Compound	Symmetry	Theory	Average Mg Bader charge [e]	Average Ga Bader charge [e]	Average Sn Bader charge [e]
Mg8Ga3Sn3	P-1, triclinic	r2SCAN meta-GGA	1.36	-1.28	-2.34